r2SCAN+rVV10 gives K2HgThI6 (space group R3) an electrons per atom (filled shells, K 3p) of 6.0, a band centre from the valence band top (filled shells, K 3p) of -13.12 eV, an electrons per atom (filled shells, Hg 5d) of 10, a band centre from the valence band top (filled shells, Hg 5d) of -4.26 eV, an electrons per atom (filled shells, Th 6d) of 2.3 and an electrons per atom (filled shells, Th 5f) of 0.6.

hybrid DFT (HSE06) gives Li2Ba2PtO6 (space group R-3m) a calculated least direct gap of 0.91 eV.

r2SCAN+rVV10 predicts that Ba4CeS6 (space group R-3c) has an electron density of states mass of 27 m_e, an effective density of conduction states at 300 K of 3.6e+21 per cm³, a distance to the next conduction band of 0.00 eV, a hole mass of 3.3 m_e, a hole density of states mass of 4.0 m_e and an effective density of valence states at 300 K of 2e+20 per cm³.

hybrid DFT (HSE06) gives NaBeInBr4 (space group P21/m) a calculated least direct gap of 4.52 eV and a calculated band gap with spin-orbit coupling of 3.95 eV.

DFT (r2SCAN) predicts that Zr2Pd3Al (space group P63/mmc) has an absorption of a small sphere in water (400 to 700 nm) of 16 μm²/μm³ and an absorption of a small sphere in water (700 to 1350 nm) of 4.4 μm²/μm³.

DFT (r2SCAN) gives Ti6Pd5Pt (space group Cmmm) a volume of 15 Å³ per atom.

r2SCAN+rVV10 gives RbKTl2Br4 (space group P2/m) a quadrupole coupling size (K) of 0.271 MHz and a highest NQR line (K) of 0.150 MHz.

r2SCAN + spin-orbit coupling gives Rb3NbPo2Se2 (space group Fmm2) a r2SCAN gap with the coupling of 1.12 eV.

DFT (r2SCAN) gives MgAu14Ga (space group P4/mmm) an electrons per atom (filled shells, Au 5d) of 9.8, a band centre from the Fermi level (filled shells, Au 5d) of -4.51 eV, an electrons per atom (filled shells, Ga 4s) of 1.4, a band centre from the Fermi level (filled shells, Ga 4s) of -6.73 eV, an electrons per atom (filled shells, Ga 4p) of 2.5 and a band centre from the Fermi level (filled shells, Ga 4p) of -4.36 eV.

DFT (r2SCAN) gives HfCoIrGa (space group F-43m) a states at Fermi level with spin-orbit coupling of 0.27 per eV per atom.

DFT (r2SCAN) gives Y3MgAu2 (space group P4/mmm) a shear modulus of 26.7 GPa, a Young's modulus of 70.2 GPa, a Poisson ratio of 0.32, a density of 7.70 g/cm³, a hydrostatic bulk modulus of 60.7 GPa and a universal anisotropy index of 0.99.

r2SCAN+rVV10 gives C11H12CuMoN2O9P2 (space group P-1) a mean Bader basin volume (O) of 16.1 Å³.

hybrid DFT (HSE06) gives C4H7N3O2 (space group P21/c) a calculated least direct gap of 4.85 eV and a calculated band gap with spin-orbit coupling of 4.78 eV.

DFT (r2SCAN) predicts that Sr2IrPdN (space group P4/mmm) has a quadrupole coupling size (N) of 2.27 MHz and a highest NQR line (N) of 1.70 MHz.

r2SCAN+rVV10 gives ScTe5 (space group Cm) a mean Bader charge (Sc) of 1.62 e and a mean Bader charge (Te) of -0.32 e.

DFT (r2SCAN) predicts that LaNiPdGa2 (space group P4/nmm) has an interband ε2 (3 eV) of 9.8 and an interband ε2 (5 eV) of 7.0.

DFT (r2SCAN) predicts that BaAu9In2 (space group R-3m) has a mean interband ε2 from 800 to 2500 nm of 47.

DFT (r2SCAN) predicts that MnNi5Al4 (space group P4/mmm) has a shear modulus of 71.5 GPa, a Young's modulus of 188 GPa, a Poisson ratio of 0.32, a density of 6.39 g/cm³, a hydrostatic bulk modulus of 171 GPa and a universal anisotropy index of 3.6.

DFT (r2SCAN) predicts that Mg8IrCu2 (space group C2/m) has an absorption of a small sphere in water (400 to 700 nm) of 16 μm²/μm³ and an absorption of a small sphere in water (700 to 1350 nm) of 3.3 μm²/μm³.

DFT (r2SCAN) gives ScRhB4 (space group Cmmm) a mean Bader basin volume (Sc) of 9.5 Å³, a mean Bader basin volume (Rh) of 13.9 Å³ and a mean Bader basin volume (B) of 8.3 Å³.

DFT (r2SCAN) predicts that HfV4Mn5 (space group P4/mmm) has a plasma frequency of 3.91 eV, a rms Fermi velocity of 3.46 ×10⁵ m/s, a resistivity times mean free path of 13.6 ×10⁻¹⁶ Ω m², a lowest plasma frequency of 2.16 eV, a highest plasma frequency of 4.54 eV and a resistivity times mean free path along best axis of 10.3 ×10⁻¹⁶ Ω m².

DFT (r2SCAN) gives LaGaPoO6 (space group P-31c) an electron mass (in the ab plane) of 0.74 m_e and an electron mass (along c) of 1.2 m_e.

DFT (r2SCAN) gives Fe3Pt (space group Fm-3m) a bulk modulus of 199 GPa.

DFT (r2SCAN) gives IrPt2Al3 (space group P4/mmm) a mean Bader charge (Ir) of -2.51 e, a mean Bader charge (Pt) of -2.03 e and a mean Bader charge (Al) of 2.19 e.